Li2HfO3 (space group C2/m), +3% biaxial strain in the (001) plane by mBJ -> calculated band gap 5.89 eV